Within r2SCAN, NbNi4Cu [F-43m] is found to have an ε_1 at 633 nm of -7.7 and an imaginary permittivity ε″ at 633 nm of 23.
GaPd7Ge2 [#139] was studied in r2SCAN, where its ε_1 at 633 nm equals -9.0 and its imaginary permittivity ε″ at 633 nm equals 20.
CaLaPd5Ga2 [P4/mmm] was studied in r2SCAN, where its ε_1 at 633 nm equals 2.4 and its imaginary permittivity ε″ at 633 nm equals 17.
Within r2SCAN, AlGa6La2 [#164] is found to have an ε_1 at 633 nm of -2.8 and an imaginary permittivity ε″ at 633 nm of 32.
Zn2Pd3Ti [#123] was studied in r2SCAN, where its ε_1 at 633 nm equals -5.0 and its imaginary permittivity ε″ at 633 nm equals 16.
Within r2SCAN+rVV10, Co2AsTe2 [P63/mmc] is found to have an ε_1 at 633 nm of -1.5 and an imaginary permittivity ε″ at 633 nm of 16.
LaNi6Al6 [Immm] was studied in r2SCAN, where its ε_1 at 633 nm equals -4.4 and its imaginary permittivity ε″ at 633 nm equals 17.
Within r2SCAN, Au2Y5Si2 [#64] is found to have an ε_1 at 633 nm of -0.67 and an imaginary permittivity ε″ at 633 nm of 14.
CoTa4P [#97] was studied in r2SCAN, where its ε_1 at 633 nm equals 3.7 and its imaginary permittivity ε″ at 633 nm equals 23.
Within r2SCAN, Pd3TlH [Pm-3m] is found to have an ε_1 at 633 nm of -19 and an imaginary permittivity ε″ at 633 nm of 40.
Within r2SCAN, AlLa3 [#221] is found to have an ε_1 at 633 nm of -16 and an imaginary permittivity ε″ at 633 nm of 31.
Within r2SCAN+rVV10, Bi4CaSr [#6] is found to have an ε_1 at 633 nm of -3.9 and an imaginary permittivity ε″ at 633 nm of 16.
AlW4Nb5 [#123] was studied in r2SCAN, where its ε_1 at 633 nm equals -3.9 and its imaginary permittivity ε″ at 633 nm equals 29.
Within r2SCAN, Sc2PdZn [P4/mmm] is found to have an ε_1 at 633 nm of -4.9 and an imaginary permittivity ε″ at 633 nm of 9.0.
Sc4PtAg2In [R-3m] was studied in r2SCAN, where its ε_1 at 633 nm equals 0.46 and its imaginary permittivity ε″ at 633 nm equals 12.
Ga3Ag2La3 [#63] was studied in r2SCAN, where its ε_1 at 633 nm equals -1.3 and its imaginary permittivity ε″ at 633 nm equals 19.